Simulation summary

r²SCAN predicts that an O atom (bonded to 2 Ga and 1 Zn; 3.53 Å from the defect) at interstitial H (charge -1; as a hydroxyl; nearest metals Ga at 2.4 Å, Zn at 2.5 Å, Zn at 2.5 Å, In at 2.6 Å and In at 3.1 Å) in low-density amorphous structure of InGaZnO4 at 5.24 grams per cubic centimetre (remark: such values missed their lab check; a learned potential made the glass; metals trap two of the electrons, and in HSE06 such forms are almost never as stable as charge +1; includes a lasting rearrangement of the glass) has a C_Q(¹⁷O) of 4.57 MHz and a quadrupolar asymmetry parameter ηQ of 0.71.
HSE06 on r2SCAN geometries predicts that an O atom (bonded to 4 Zn; 3.08 Å from the defect) at an O vacancy (charge +2; the missing O was bonded to 2 In, 1 Ga and 1 Zn; nearest metals In at 2.4 Å, In at 2.5 Å, Zn at 2.6 Å, Ga at 2.8 Å and Zn at 2.9 Å) in amorphous indium gallium zinc oxide with an atomic ratio of In:Ga:Zn = 2:1:3 (remark: such values missed their lab check; a learned potential made the glass) has a C_Q(¹⁷O) of 2.44 MHz.
HSE06 on r2SCAN geometries gives an O atom (bonded to 4 Zn; 3.85 Å from the defect) at interstitial H (charge -1; as a hydroxyl; nearest metals In at 2.3 Å, Zn at 2.4 Å, Zn at 2.6 Å, In at 2.7 Å and Zn at 2.7 Å) in amorphous In-Zn oxide (In:Zn = 1:3) (remark: such values missed their lab check; a learned potential made the glass; it may ionize in a larger cell; metals trap two of the electrons, and in HSE06 such forms are almost never as stable as charge +1) a C_Q(¹⁷O) of -2.27 MHz.
LAK on r2SCAN geometries gives an O atom (bonded to 1 Ga and 3 Zn; 3.23 Å from the defect) at interstitial H (charge +1; as a hydroxyl; nearest metals Zn at 2.5 Å, Zn at 2.6 Å, In at 2.8 Å, Zn at 2.8 Å and Zn at 2.9 Å) in amorphous indium gallium zinc oxide with an atomic ratio of In:Ga:Zn = 1:1:2 (remark: such values missed their lab check; a learned potential made the glass) a C_Q(¹⁷O) of 3.35 MHz.
r²SCAN predicts that an O atom (bonded to 1 In and 3 Ga; 3.47 Å from the defect) at interstitial H (charge -1; as H on metal; nearest metals Ga at 1.6 Å, In at 1.8 Å, Ga at 3.3 Å, In at 3.3 Å and In at 3.5 Å) in amorphous In-Ga-O with In:Ga = 1:1 (remark: such values missed their lab check; a learned potential made the glass; usually not the lowest form at this charge; includes a lasting rearrangement of the glass) has a C_Q(¹⁷O) of 1.93 MHz and a quadrupolar asymmetry parameter ηQ of 0.53.
HSE06 on r2SCAN geometries predicts that an O atom (neighbours Ga at 1.83 Å (which has 4 O), Zn at 2.05 Å (5 O), Zn at 2.06 Å (4 O), In at 2.20 Å (6 O); 3.7 Å from the defect) at an O vacancy holding one H (charge +1; as H on metal; the missing O was bonded to 2 In, 1 Ga and 1 Zn; nearest metals In at 1.8 Å, Zn at 2.2 Å, Ga at 2.2 Å, In at 2.5 Å and Zn at 3.4 Å) in amorphous indium gallium zinc oxide with an atomic ratio of In:Ga:Zn = 1:3:6 (remark: such values missed their lab check; a learned potential made the glass; includes a lasting rearrangement of the glass) has a C_Q(¹⁷O) of -3.53 MHz and a quadrupolar asymmetry parameter ηQ of 0.56.
r²SCAN predicts that an O atom (bonded to 1 Ga and 2 Zn; 2.51 Å from the defect) at interstitial H (charge +1; as a hydroxyl; nearest metals Zn at 2.3 Å, Zn at 2.4 Å, Zn at 2.5 Å, Zn at 2.8 Å and Zn at 3.2 Å) in amorphous Ga-Zn oxide (Ga:Zn = 1:1) (remark: such values missed their lab check; a learned potential made the glass; the sign means little, as η is near 1) has a C_Q(¹⁷O) of -4.30 MHz and a quadrupolar asymmetry parameter ηQ of 0.98.
r²SCAN predicts that an O atom (bonded to 1 In and 2 Ga at 1.85 to 2.22 Å) in amorphous indium gallium zinc oxide with an atomic ratio of In:Ga:Zn = 1:4:1 (defect-free, melt-quenched sample 1) (remark: such values missed their lab check; a learned potential made the glass) has a C_Q(¹⁷O) of 4.80 MHz and a quadrupolar asymmetry parameter ηQ of 0.43.
LAK on r2SCAN geometries predicts that an O atom (bonded to 3 In and 1 Zn; 2.57 Å from the defect) at an O vacancy holding one H (charge +1; as H on metal; the missing O was bonded to 3 In and 1 Zn; nearest metals Zn at 1.9 Å, In at 2.1 Å, In at 2.2 Å, In at 2.4 Å and In at 3.6 Å) in amorphous indium gallium zinc oxide with an atomic ratio of In:Ga:Zn = 4:1:1 (remark: such values missed their lab check; a learned potential made the glass) has a C_Q(¹⁷O) of 4.23 MHz.
HSE06 on r2SCAN geometries predicts that an O atom (bonded to 2 In and 2 Zn; 2.83 Å from the defect) at interstitial H (charge +1; as a hydroxyl; nearest metals Zn at 2.4 Å, Zn at 2.5 Å, Zn at 2.6 Å, Zn at 2.6 Å and Zn at 2.7 Å) in amorphous In-Zn oxide (In:Zn = 1:5) (remark: such values missed their lab check; a learned potential made the glass; includes a lasting rearrangement of the glass) has a C_Q(¹⁷O) of 3.93 MHz.
r²SCAN gives an O atom (bonded to 3 Zn; 3.11 Å from the defect) at interstitial H (charge -1; as H on metal; nearest metals Zn at 1.7 Å, Ga at 1.7 Å, Ga at 3.1 Å, Ga at 3.4 Å and Zn at 3.5 Å) in amorphous indium gallium zinc oxide with an atomic ratio of In:Ga:Zn = 2:2:1 (remark: such values missed their lab check; a learned potential made the glass; usually not the lowest form at this charge) a C_Q(¹⁷O) of 4.50 MHz and a quadrupolar asymmetry parameter ηQ of 0.18.
r²SCAN predicts that an O atom (bonded to 4 In at 2.08 to 2.43 Å) in amorphous In-Zn-O with In:Zn = 5:1 (defect-free, melt-quenched sample 2) (remark: such values missed their lab check; a learned potential made the glass) has a C_Q(¹⁷O) of 2.25 MHz and a quadrupolar asymmetry parameter ηQ of 0.79.